Simulation summary

hafnium silicide Hf2Si in P-62m; WC; density of states within about 0.2 eV of the Fermi level: 0.457 states/eV per atom
La6NSe3S2 in C2/m, (010) face, 6.1 Å thick film; WC; density of states within about 0.2 eV of the Fermi level: 0.524 states/eV per atom
lanthanum indium nitride La6In2N in Fm-3m; r2SCAN+SOC; density of states within about 0.2 eV of the Fermi level: 0.746 states/eV per atom
lanthanum yttrium bismuth telluride LaYBiTe in R3m, (11-20) face, 9.0 Å thick film; HSE06; density of states within about 0.2 eV of the Fermi level: 0.475 states/eV per atom
yttrium scandium hafnium nitride YSc2Hf3N6 in C2/m, (010) face, 14.4 Å thick film; HSE06; density of states within about 0.2 eV of the Fermi level: 0.261 states/eV per atom
Ru-Ni compound Ru5Ni in R32, (10-10) face, 8.0 Å thick film; BEEF-vdW; density of states within about 0.2 eV of the Fermi level: 1.496 states/eV per atom
tantalum nickel arsenide TaNi7As2 in I4/mmm, (100) face, 3.7 Å thick film; SOGGA; density of states within about 0.2 eV of the Fermi level: 0.706 states/eV per atom
V-W compound VW in P4/nmm, (100) face, 9.2 Å thick film; r2SCAN+SOC; density of states within about 0.2 eV of the Fermi level: 1.026 states/eV per atom
Hf2NbCN2 in I4mm, (110) surface, 11.2 Å film; HSE06; density of states within about 0.2 eV of the Fermi level: 0.238 states/eV per atom
Ba-Pt-Ga compound Ba2PtGa in R3m; MVS; density of states within about 0.2 eV of the Fermi level: 1.128 states/eV per atom
Fe3B2 in P4/mbm, (101) surface, 6.3 Å film; HSE06; density of states within about 0.2 eV of the Fermi level: 0.231 states/eV per atom; spin polarisation near the Fermi level: -11.64 %; largest spin moment on one atom: 3.049 μB
Hf4CN in I4_1md, (110) face, 5.3 Å thick film; vdW-DF2; density of states within about 0.2 eV of the Fermi level: 0.872 states/eV per atom
Ta-Nb-Pt compound Ta5Nb4Pt in P4/mmm, (101) face, 9.6 Å thick film; OFR2; density of states within about 0.2 eV of the Fermi level: 0.987 states/eV per atom
Nb8V2Mo, (100) film, about 8 Å thick (on the ordered crystal's own axes), with Ta for the outermost V; PBEsol; density of states within about 0.2 eV of the Fermi level: 1.112 states/eV per atom
La6RuSn2 in P-62m; r2SCAN; density of states within about 0.2 eV of the Fermi level: 1.071 states/eV per atom
Ru2Rh3Pt4 in C2/m, (100) surface, 16.4 Å film; r2SCAN+SOC; density of states within about 0.2 eV of the Fermi level: 1.335 states/eV per atom